Computed values

Si0.5Ge0.5(100)-(2×1), with one H on each dimer atom versus amorphous HfO2 with 6.7 OH per nm², initial uptake of tetrakis(dimethylamido)hafnium after the inhibitor (dimethylamino)trimethylsilane (100 Pa; a full layer wherever it stays), precursor at 10 Pa
functional: transition-state theory on optB88-vdW//r2SCAN+rVV10 (no better than guessing on published processes)
remark: r2SCAN+rVV10 missed its lab check on sticking probabilities; first steps on ideal surfaces, not a film's selectivity; one patch of a glass that a learned potential made; the limits are for a further step that takes 1 s or no time; this approach missed its lab check on selectivity; uptake on H-terminated SiGe may be too low; uptake on HfO2 is rough
lower bound on log₁₀ of the uptake rate on H-passivated SiGe relative to that on HfO₂ (T = 150 °C): 0.5
lower bound on log₁₀ of the uptake rate on H-passivated SiGe relative to that on HfO₂ (T = 250 °C): 1.4
upper bound of the log10 uptake rate on hydrogen-terminated SiGe relative to HfO₂ at 150 °C: 13.4
upper bound of the log10 uptake rate on hydrogen-terminated SiGe relative to HfO₂ at 250 °C: 11.6